Computed values

[r2SCAN] SrMg2Pt (R3m), Au substituting for Pt, 1 in 8: DOS near EF (about ±0.4 eV) = 0.545 states/eV per atom
[PBEsol] rhombohedral bismuth ferrite, manganese incorporated on the bismuth sublattice, 1 of 6 replaced: total spin moment per cell = 4 μB, maximum atom-resolved spin moment = 3.532 μB
[optB86b-vdW] Au3 Nb1 Te4 (P-43m), bismuth incorporated on the tellurium sublattice, 1 of 16 replaced (remark: doubtful): substitution energy E_sub = 0.99 eV
[PBEsol] wadsleyite (Mg2SiO4) (Imma), Ag substituting for Si, 1 in 8: total spin moment per cell = 3 μB, maximum atom-resolved spin moment = 0.717 μB
[PBEsol+DMFT] Cu3Au-type TiPt3: maximum PM-phase persistent d-shell moment = 0.113 μB, max. d-shell μ_inst = 1.555 μB
[HISS+SOC] Cl1 I1 Pb1 (P4/nmm), (100) facet, 7.1 Å thick film: calculated E_gap = 2.64 eV
[PET-OMat-S (machine-learned potential)] Ba2Pt6SnGe (C2/m), neutral Ge interstitial, 30-atom cell, from the pure elements: formation energy E_f = -0.09 eV
[PBEsol] ordered Sr0.5Ca0.5Ga (Amm2), (110) facet, 9.1 Å thick film: DOS near EF (about ±0.2 eV) = 0.668 states/eV per atom
[HSE06] Al6 Mo1 Nb1 (C2/m), (010) facet, 9.7 Å thick film: DOS near EF (about ±0.2 eV) = 0.189 states/eV per atom, spin polarisation of the electronic states near the Fermi level = -4.93 %, maximum atom-resolved spin moment = 0.206 μB
[PBEsol] Ca1 O3, (010) slab, thickness ≈ 9 Å, Se substituted for the outermost O: conduction band minimum below the vacuum level = 4.20 eV
[r2SCAN+rVV10+SOC] ordered Sn0.5Ge0.25Si0.25 (I-42d), (110) facet, H-terminated 4.3 Å slab: ionization potential = 5.03 eV
[HSE06] Ti3In (Pm-3m), Ge substituting for In, 1 in 8: DOS near EF (about ±0.4 eV) = 0.867 states/eV per atom
[r2SCAN+rVV10] Mn8 Nb1 Ru3 (P3m1), neutral vacancy on the manganese sublattice (site 1 of 4), calculated in a cell of 36 atoms: DOS near EF (about ±0.4 eV) = 1.097 states/eV per atom
[MS0] Sc3Ti3FeBi2 (P-62m): DOS near EF (about ±0.4 eV) = 0.771 states/eV per atom, spin polarisation of the electronic states near the Fermi level = 6.86 %, maximum atom-resolved spin moment = 1.981 μB
[r2SCAN+D3(BJ)-ATM+SOC] In4 S1 Se1 Te2 (R3m), silicon incorporated on the indium sublattice (site 1 of 4), 1 of 16 replaced: calculated largest spacing between adjacent energy levels near the Fermi level = 0.479 eV, calculated E_gap (HOMO-LUMO) = 0.000 eV
[HSE12] Br2 Se1 Sr2 (R-3m), isolated sheet, layer count 1: conduction band minimum below the vacuum level = 2.81 eV
[r2SCAN] scandium monoselenide (ScSe) (P-6m2), bromine incorporated on the selenium sublattice, 1 of 18 replaced: substitution energy E_sub = 0.95 eV
[PBEsol] Pt3 Ru1 (P4/mmm): mean atomic volume = 14.6 A^3/atom
[vdW-DF3-opt2] strontium tellurate (SrTeO4), (100) slab, thickness: approx. 8 Å: ionization potential = 6.74 eV
[r2SCAN] Ba2 Pt1 Si1 (R3m): lattice parameter a = 4.364 Å, c-axis lattice parameter = 27.13 Å
[HSE06] MgGeAs2 (I-42d): formation energy from the elements = -0.36 eV/atom
[LDA] Ba1 O6 Ru2 Sr1 (Imm2) (remark: doubtful: it includes the strain energy of another functional's geometry): enthalpy of mixing ΔH_mix from the Imma end members SrRuO3 and BaRuO3 = 9.942 meV per atom
[HSE06] Pd13 Sn2 (P-1), (001) facet, 15.4 Å thick film (remark: doubtful: it includes the strain energy of another functional's geometry): surface energy σ = 1.51 J/m²
[r2SCAN] Cu1 Mn1 Sr1 Te3 (P2_1/m), (010) facet, 4.1 Å thick film: average nearest-neighbor distance ⟨dNN⟩ = 2.698 Å, extent of the slab's atomic coordinates along the surface normal = 3.342 Å, shortest interatomic contact = 2.419 Å
[SevenNet-0 (machine-learned potential)] Ca1 Mg6 Y1 (P-6m2), neutral yttrium on the magnesium site (site 1 of 2), 48-atom supercell, referenced to the pure elements: formation energy E_f = 0.24 eV
[PBEsol] C3 Si1 Ta3 Ti1 (Cm), (010) facet, 7.6 Å thick film: DOS near EF (about ±0.2 eV) = 0.516 states/eV per atom
[r2SCAN] brownmillerite barium indate, aluminum incorporated on the indium sublattice (4-fold site), 1 of 8 replaced: substitution energy E_sub = -4.00 eV
[r2SCAN+rVV10] TlSe-type In0.5Ga0.5Te, rhenium incorporated on the gallium sublattice, 1 of 8 replaced: substitution energy E_sub = 3.71 eV
[PBEsol] Na4BrI3 (Pm-3m), neutral Na-on-Br antisite, 32-atom cell, from the pure elements: formation energy E_f = 4.31 eV
[vdW-DF3-opt2] As4 Be1 Sn2 Zn1 (I-4): electron effective mass = 0.03 m_e
[HSE06] pyrochlore lutetium stannate, titanium incorporated on the lutetium sublattice, 1 of 8 replaced: calculated E_gap (HOMO-LUMO) = 2.461 eV, total spin moment per cell = 1 μB, maximum atom-resolved spin moment = 0.784 μB
[PBEsol+D3(BJ)] NaBi2 (Fd-3m), K substituting for Na, 25% K (remark: doubtful): DOS near EF (about ±0.4 eV) = 0.386 states/eV per atom